Calculations on the Ti_{Si}-O_{C} complex in 4H-carborundum (P63mc, no. 186) (4H polytype, charge -1, spin 1/2, on the hexagonal site of C and the quasi-cubic site of Si, about Cs symmetry, nucleus: Si with 3 C at 1.88 to 1.93 Å and 1 Ti at 2.61 Å, 2.61 Å from the atom with the most spin) with HSE06 yield a Voronoi atomic spin population ρ of 0.002 electrons, a s-orbital spin population in the atom's PAW sphere of -0.008 electrons, a p-orbital spin population in the atom's PAW sphere of -0.014 electrons and a d-orbital spin population in the atom's PAW sphere of 0.006 electrons.

Calculations on the Zr_{Hf}-S_{O} complex in monoclinic hafnium dioxide (P21/c, no. 14) (charge -1, spin 1/2, on the O site with 3 Hf at a mean 2.08 Å, about C1 symmetry, nucleus: Hf with 6 O at 2.04 to 2.34 Å and 1 S at 2.37 Å, 4.47 Å from the atom with the most spin) with r²SCAN on HSE06 geometries yield a Voronoi atomic spin population ρ of 0.004 electrons.

With HSE06, we obtain for the Ni_{Zr} defect in monoclinic zirconium oxide (P21/c, no. 14) (charge +1, spin 1/2, about C1 symmetry, nucleus: Zr with 7 O at 2.03 to 2.47 Å, 2.47 Å from the atom with the most spin) (remark: a lower, rearranged state exists) a Voronoi atomic spin population ρ of -0.008 electrons, a s-orbital spin population in the atom's PAW sphere of -0.001 electrons, a p-orbital spin population in the atom's PAW sphere of -0.001 electrons and a d-orbital spin population in the atom's PAW sphere of -0.005 electrons.

With r²SCAN on HSE06 geometries, we obtain for the Ge_{La} defect in hexagonal lanthanum(III) oxide (P-3m1, no. 164) (charge 0, spin 1/2, about C3v symmetry, nucleus: La with 7 O at 2.36 to 2.76 Å, 3.91 Å from the atom with the most spin, mean of 6 alike) (remark: this charge is never the stable one) a Voronoi atomic spin population ρ of 0.005 electrons.

Calculations on Li on Ga's site next to Ti on Ga's site in β-Ga2O3 (C2/m) (charge +1, spin 1, on the Ga site with 4 O at a mean 1.84 Å and the Ga site with 6 O at a mean 2.00 Å, about C1 symmetry, nucleus: Ga with 4 O at 1.82 to 1.89 Å, 1.89 Å from the atom with the most spin) with r²SCAN on HSE06 geometries yield a Voronoi atomic spin population ρ of -0.007 electrons.

Calculations on N on P's site next to O on P's site in zinc-blende InP (F-43m) (charge 0, spin 1/2, about Cs symmetry, nucleus: P with 4 In at 2.55 to 2.63 Å, 2.63 Å from the atom with the most spin, mean of 2 alike) with DD-PBE0 on HSE06 geometries yield a Voronoi atomic spin population ρ of 0.069 electrons.

Calculations on the Au_{Ga} defect in zinc-blende gallium(III) arsenide (F-43m, no. 216) (charge 0, spin 1, about C3v symmetry, nucleus: Ga with 4 As at 2.45 to 2.47 Å, 3.99 Å from the atom with the most spin, mean of 6 alike) with HSE06 (remark: the ground state is unsure; sensitive to the k-mesh) yield a Voronoi atomic spin population ρ of 0.018 electrons, a s-orbital spin population in the atom's PAW sphere of -0.001 electrons, a p-orbital spin population in the atom's PAW sphere of 0.009 electrons and a d-orbital spin population in the atom's PAW sphere of 0.008 electrons.

With PBEsol on HSE06 geometries, we obtain for the Ag_{Ga} defect in wurtzite gallium(III) nitride (P63mc, no. 186) (charge -1, spin 1/2, about C3v symmetry, nucleus: Ag with 4 N at 2.14 to 2.20 Å, part of the defect, 2.14 Å from the atom with the most spin) a Voronoi atomic spin population ρ of 0.291 electrons.

With DD-PBE0 on HSE06 geometries, we obtain for the Nb_{C} defect in carbon (Fd-3m, no. 227) (charge 0, spin 1/2, about D2d symmetry, nucleus: Nb with 12 C at 1.89 to 2.59 Å, part of the defect and with the most spin) a Voronoi atomic spin population ρ of 0.663 electrons.

Calculations on the Si_{Al}-Mg_{Al} complex in theta-aluminium oxide (charge +1, spin 1/2, on the Al site with 4 O at a mean 1.77 Å and the Al site with 6 O at a mean 1.93 Å, about C1 symmetry, nucleus: Si with 4 O at 1.62 to 1.67 Å, part of the defect, 4.38 Å from the atom with the most spin) with PBEsol on HSE06 geometries (remark: HSE06, which gave the structure, may spread the hole too far) yield a Voronoi atomic spin population ρ of 0.000 electrons.

Calculations on the O_{N}-Hf_{Si} complex in beta-trisilicon tetranitride (charge 0, spin 1/2, on the N site with 3 Si at a mean 1.73 Å, about Cs symmetry, nucleus: Si with 1 O at 1.70 Å and 3 N at 1.70 to 1.75 Å, 2.96 Å from the atom with the most spin) with DD-PBE0 on HSE06 geometries (remark: this charge is never the stable one) yield a Voronoi atomic spin population ρ of 0.015 electrons.

With r²SCAN on HSE06 geometries, we obtain for the Hf_{Si}-Hf_{Si} complex in low quartz (silicon dioxide) (charge +1, spin 1/2, about C1 symmetry, nucleus: Hf with 6 O at 1.90 to 2.84 Å, part of the defect, 2.14 Å from the atom with the most spin) a Voronoi atomic spin population ρ of -0.020 electrons.

Calculations on the O_{N}-B_{Si} complex in disilicon dinitride oxide (Cmc21, no. 36) (charge -1, spin 1/2, about C1 symmetry, nucleus: Si with 1 O at 1.65 Å and 3 N at 1.69 to 1.75 Å, 3.07 Å from the atom with the most spin) with PBEsol on HSE06 geometries (remark: this charge is never the stable one) yield a Voronoi atomic spin population ρ of 0.040 electrons.

With HSE06, we obtain for the Ir_{Ti} defect in rutile titania (charge +2, spin 3/2, about D2h symmetry, nucleus: Ir with 6 O at 1.89 to 1.94 Å, part of the defect and with the most spin) a Voronoi atomic spin population ρ of 1.591 electrons, a s-orbital spin population in the atom's PAW sphere of 0.089 electrons, a p-orbital spin population in the atom's PAW sphere of 0.009 electrons, a d-orbital spin population in the atom's PAW sphere of 1.619 electrons and a f component of the site's PAW-sphere spin magnetisation of -0.001 electrons.

Calculations on the Se_{Si}-Au_{Si} complex in diamond cubic elemental silicon (Fd-3m, no. 227) (charge +2, spin 1/2, about Cs symmetry, nucleus: Si with 4 Si at 2.34 to 2.37 Å, 6.08 Å from the atom with the most spin, mean of 2 alike) with HSE06 yield a Voronoi atomic spin population ρ of 0.035 electrons, a s-orbital spin population in the atom's PAW sphere of 0.002 electrons, a p-orbital spin population in the atom's PAW sphere of 0.013 electrons and a d-orbital spin population in the atom's PAW sphere of 0.002 electrons.

Calculations on P on Ge's site next to P on Si's site in zinc-blende SiGe (F-43m) (an ordered alloy, charge +1, spin 1/2, about C3v symmetry, nucleus: P with 3 Si at 2.30 Å, part of the defect, 2.68 Å from the atom with the most spin) with HSE06 yield a Voronoi atomic spin population ρ of 0.292 electrons, a s-orbital spin population in the atom's PAW sphere of 0.042 electrons, a p-orbital spin population in the atom's PAW sphere of 0.146 electrons and a d-orbital spin population in the atom's PAW sphere of 0.003 electrons.

Calculations on Ir on Ti's site in tetragonal SrTiO3 (I4/mcm) (charge +2, spin 3/2, about C1 symmetry, nucleus: Ir with 6 O at 1.89 to 1.92 Å, part of the defect and with the most spin) with PBEsol on HSE06 geometries (remark: some of the distortion may be the host's own) yield a Voronoi atomic spin population ρ of 1.368 electrons.

With PBEsol on HSE06 geometries, we obtain for the H_{i}-F_{O} complex in C-type yttrium(III) oxide (charge -1, spin 1/2, about C1 symmetry, nucleus: F with 4 Y at 2.35 to 2.46 Å and 1 H at 2.48 Å, part of the defect, 2.35 Å from the atom with the most spin) a Voronoi atomic spin population ρ of 0.006 electrons.

Calculations on Cd on Ga's site next to O on P's site in zinc-blende GaP (F-43m) (charge -1, spin 1/2, about C3v symmetry, nucleus: Ga with 1 O at 2.05 Å and 3 P at 2.38 to 2.40 Å, with the most spin, mean of 3 alike) with DD-PBE0 on HSE06 geometries (remark: this charge is never the stable one; probably depends on the cell's size) yield a Voronoi atomic spin population ρ of 0.101 electrons.

With PBEsol on HSE06 geometries, we obtain for Ta on Hf's site next to a vacancy of O in HfZrO4 (Pc) (polar orthorhombic phase, Hf and Zr in alternate (001) planes, charge -2, spin 1/2, on the O site with 1 Hf and 2 Zr at a mean 2.11 Å, about C1 symmetry, nucleus: Ta with 5 O at 2.04 to 2.38 Å and 1 Zr at 2.83 Å, part of the defect and with the most spin) a Voronoi atomic spin population ρ of 0.507 electrons.

With PBEsol on HSE06 geometries, we obtain for the Ti_{Al}-Li_{Al} complex in w-aluminium nitride (charge 0, spin 1/2, about Cs symmetry, nucleus: Ti with 4 N at 1.84 to 1.93 Å, part of the defect, 4.97 Å from the atom with the most spin) a Voronoi atomic spin population ρ of 0.002 electrons.

Calculations on the H_{i}-Si_{Ge} complex in diamond-cubic germanium (Fd-3m, no. 227) (at the measured lattice, charge 0, spin 1/2, about C3v symmetry, nucleus: Ge with 1 H at 1.74 Å and 3 Ge at 2.41 to 2.42 Å, with the most spin) with HSE06 (remark: this charge is never the stable one; probably depends on the cell's size) yield a Voronoi atomic spin population ρ of 0.216 electrons, a s-orbital spin population in the atom's PAW sphere of 0.023 electrons, a p-orbital spin population in the atom's PAW sphere of 0.136 electrons and a d-orbital spin population in the atom's PAW sphere of -0.001 electrons.

Calculations on the Al_{Si} defect in zircon (ZrSiO4) (charge 0, spin 1/2, about Cs symmetry, nucleus: Si with 4 O at 1.62 to 1.64 Å, 3.98 Å from the atom with the most spin) with r²SCAN on HSE06 geometries (remark: a lower, rearranged state exists) yield a Voronoi atomic spin population ρ of 0.000 electrons.